First-principles data

1. ordered Ge1.5Si1.5N4 [#174], V_N⁰ (next to 3 Ge), calculated in a cell of 28 atoms: DFT-PBEsol mean outward NN displacement Δr around the defect -0.113 Å, max. displacement of host atoms 0.113 Å
2. Hf3Ti3C2N4 [#8], V_Hf⁰ (next to 3 C and 3 N), calculated in a cell of 36 atoms: DFT-r2SCAN mean outward NN displacement Δr around the defect 0.062 Å, max. displacement of host atoms 0.154 Å
3. MnS [R-3m], neutral S vacancy, 28-atom cell: DFT-PBE mean outward NN displacement Δr around the defect -0.241 Å, max. displacement of host atoms 0.639 Å
4. ScGaAl2Se6 [#146], Ga_Al⁰ (site 1 of 2), calculated in a cell of 40 atoms: DFT-r2SCAN mean outward NN displacement Δr around the defect 0.032 Å, max. displacement of host atoms 0.047 Å
5. Pb4SSe3 [Pmmm], neutral S-on-Se antisite (site 1 of 2), 32-atom cell: DFT-PBEsol mean outward NN displacement Δr around the defect -0.047 Å, max. displacement of host atoms 0.052 Å
6. AlInO3 [#161], V_O⁰, calculated in a cell of 40 atoms: DFT-r2SCAN mean outward NN displacement Δr around the defect -0.027 Å, max. displacement of host atoms 0.408 Å
7. willemite-II Si3N4, V_Si⁰, calculated in a cell of 28 atoms: DFT-PBEsol mean outward NN displacement Δr around the defect 0.122 Å, max. displacement of host atoms 0.158 Å
8. SnGeO2 [P4/nmm], neutral Sn-on-Ge antisite, 32-atom cell: r2SCAN+rVV10 mean outward NN displacement Δr around the defect 0.074 Å, max. displacement of host atoms 0.074 Å
9. SnGe3Si2N8 [R3m], neutral Sn-on-Si antisite (4-fold site), 28-atom cell: DFT-PBEsol mean outward NN displacement Δr around the defect 0.173 Å, max. displacement of host atoms 0.212 Å
10. Sn4S7Te [R3m], neutral S-on-Sn antisite (next to 5 S and 1 Te), 24-atom cell: DFT-PBEsol mean outward NN displacement Δr around the defect -0.047 Å, max. displacement of host atoms 0.302 Å
11. Mg2TiGeO6 [#146], Mg_Ge⁰, calculated in a cell of 40 atoms: DFT-PBE mean outward NN displacement Δr around the defect 0.134 Å, max. displacement of host atoms 0.171 Å
12. Zn2InGa3O8 [R-3m], neutral O vacancy (next to 3 Ga and 1 Zn), 28-atom cell: DFT-PBE mean outward NN displacement Δr around the defect -0.021 Å, max. displacement of host atoms 0.120 Å
13. ordered Ta0.125Nb0.875N [#42], V_N⁰ (site 3 of 3), calculated in a cell of 32 atoms: DFT-r2SCAN mean outward NN displacement Δr around the defect 0.014 Å, max. displacement of host atoms 0.021 Å
14. ordered Mo0.5W0.5Se2 [#187], V_W⁰, calculated in a cell of 24 atoms: PBE+D3(BJ) mean outward NN displacement Δr around the defect -0.036 Å, max. displacement of host atoms 0.054 Å
15. HfZr2Ti3N6 [#1], V_Zr⁰ (site 2 of 2), calculated in a cell of 36 atoms: DFT-r2SCAN mean outward NN displacement Δr around the defect 0.043 Å, max. displacement of host atoms 0.133 Å
16. CoNiCuAl [#119], V_Ni⁰, calculated in a cell of 32 atoms: DFT-PBEsol mean outward NN displacement Δr around the defect -0.013 Å, max. displacement of host atoms 0.038 Å
17. ordered CsCl0.5Br0.5 [#123], V_Br⁰, calculated in a cell of 32 atoms: DFT-r2SCAN mean outward NN displacement Δr around the defect -0.013 Å, max. displacement of host atoms 0.013 Å
18. SnSi5C4Ge2 [#1], V_C⁰ (site 2 of 4), calculated in a cell of 24 atoms: DFT-PBEsol mean outward NN displacement Δr around the defect 0.063 Å, max. displacement of host atoms 0.257 Å
19. zinc-blende GaSb [#216], Ga_Sb⁰, calculated in a cell of 32 atoms: DFT-PBEsol mean outward NN displacement Δr around the defect -0.177 Å, max. displacement of host atoms 0.177 Å
20. ordered Ta0.5Nb0.5P [#8], V_Ta⁰ (site 1 of 2), calculated in a cell of 24 atoms: DFT-PBE mean outward NN displacement Δr around the defect -0.031 Å, max. displacement of host atoms 0.074 Å
21. SnSiO4 [Cmmm], neutral Si vacancy, 24-atom cell: DFT-PBEsol mean outward NN displacement Δr around the defect 0.207 Å, max. displacement of host atoms 0.361 Å
22. Mg2SnSiN4 [#82], Sn_Si⁰, calculated in a cell of 40 atoms: DFT-PBE mean outward NN displacement Δr around the defect 0.275 Å, max. displacement of host atoms 0.278 Å
23. CuPt-ordered In0.5Ga0.5As [#160], Ga_In⁰, calculated in a cell of 28 atoms: DFT-PBEsol mean outward NN displacement Δr around the defect -0.125 Å, max. displacement of host atoms 0.132 Å
24. Al4TaNb3O16 [#71], V_Al⁰ (site 2 of 2), calculated in a cell of 24 atoms: DFT-r2SCAN mean outward NN displacement Δr around the defect 0.220 Å, max. displacement of host atoms 0.355 Å
25. ordered In0.5Ga0.5N [#26], V_N⁰ (site 2 of 2), calculated in a cell of 32 atoms: DFT-PBE mean outward NN displacement Δr around the defect 0.005 Å, max. displacement of host atoms 0.208 Å
26. sudovikovite (PtSe2), Pt_Se⁰, biaxial ε_∥ = +2.4% on (0001), 27 atoms/cell: rev-vdW-DF2 mean outward NN displacement Δr around the defect -0.042 Å, max. displacement of host atoms 0.162 Å
27. TaW6Mo [#10], V_Ta⁰, calculated in a cell of 32 atoms: DFT-PBEsol mean outward NN displacement Δr around the defect -0.053 Å, max. displacement of host atoms 0.106 Å
28. WMoS2Te2 [P-6m2], neutral Mo-on-Te antisite, under -1.6% of biaxial strain in the (0001) plane (on the ordered crystal's own axes), 24-atom cell: rVV10 mean outward NN displacement Δr around the defect -0.173 Å, max. displacement of host atoms 0.194 Å
29. TaNb2N3 [#187], V_N⁰ (next to 6 Nb), calculated in a cell of 24 atoms: DFT-PBEsol mean outward NN displacement Δr around the defect 0.012 Å, max. displacement of host atoms 0.014 Å
30. ordered AlP0.4As0.6 [#160], As_P⁰ (site 1 of 2), calculated in a cell of 40 atoms: DFT-r2SCAN mean outward NN displacement Δr around the defect 0.054 Å, max. displacement of host atoms 0.068 Å
31. MoCrTe4 [#187], V_Te⁰ (next to 3 Cr), calculated in a cell of 24 atoms: rev-vdW-DF2 mean outward NN displacement Δr around the defect 0.432 Å, max. displacement of host atoms 1.627 Å
32. ordered Sn0.75Ge0.25O2 [#71], V_Sn⁰ (site 1 of 2), calculated in a cell of 24 atoms: DFT-PBEsol mean outward NN displacement Δr around the defect 0.042 Å, max. displacement of host atoms 0.084 Å